Q: What does r2SCAN+rVV10 give for a 5-layer stack of WS2 in AbA CaC BcB CbC BcB stacking (sites lettered from the bottom, anions in capitals)?
A: The perpendicular separation of neighbouring atomic planes across the gap between layers 1 and 2 from the bottom is 3.126 Å, the perpendicular separation of neighbouring atomic planes across the gap between layers 2 and 3 from the bottom is 3.117 Å, the perpendicular separation of neighbouring atomic planes across the gap between layers 3 and 4 from the bottom is 3.126 Å and the perpendicular separation of neighbouring atomic planes across the gap between layers 4 and 5 from the bottom is 3.135 Å.

Q: What does r2SCAN+rVV10 give for a 5-layer stack of BN in Ab Ca Ac Cb Bc stacking (sites lettered from the bottom, anions in capitals)?
A: The perpendicular separation of neighbouring atomic planes across the gap between layers 1 and 2 from the bottom is 3.275 Å, the perpendicular separation of neighbouring atomic planes across the gap between layers 2 and 3 from the bottom is 3.269 Å, the perpendicular separation of neighbouring atomic planes across the gap between layers 3 and 4 from the bottom is 3.262 Å and the perpendicular separation of neighbouring atomic planes across the gap between layers 4 and 5 from the bottom is 3.289 Å.

Task: estimate the rev-vdW-DF2 result for 3L MoS₂/WS₂/WS₂ (bottom → top, AbA CaC AcA) (sites lettered from the bottom, anions in capitals, strained to a common lattice) (remark: not checked against measurements).
Answer: perpendicular separation of neighbouring atomic planes across the gap between layers 1 and 2 from the bottom 3.032 Å and perpendicular separation of neighbouring atomic planes across the gap between layers 2 and 3 from the bottom 3.058 Å

Task: estimate the rev-vdW-DF2 result for few-layer MoS₂ (5 layers, AbA BaB AcA BaB AbA stacking order) (sites lettered from the bottom, anions in capitals) (remark: not checked against measurements).
Answer: perpendicular separation of neighbouring atomic planes across the gap between layers 1 and 2 from the bottom 3.042 Å, perpendicular separation of neighbouring atomic planes across the gap between layers 2 and 3 from the bottom 3.016 Å, perpendicular separation of neighbouring atomic planes across the gap between layers 3 and 4 from the bottom 3.016 Å and perpendicular separation of neighbouring atomic planes across the gap between layers 4 and 5 from the bottom 3.042 Å

Task: estimate the optB86b-vdW result for a 5-layer stack of WSe2 in AbA CaC AbA CaC AcA stacking (sites lettered from the bottom, anions in capitals) (remark: not checked against measurements).
Answer: perpendicular separation of neighbouring atomic planes across the gap between layers 1 and 2 from the bottom 3.199 Å, perpendicular separation of neighbouring atomic planes across the gap between layers 2 and 3 from the bottom 3.198 Å, perpendicular separation of neighbouring atomic planes across the gap between layers 3 and 4 from the bottom 3.198 Å and perpendicular separation of neighbouring atomic planes across the gap between layers 4 and 5 from the bottom 3.188 Å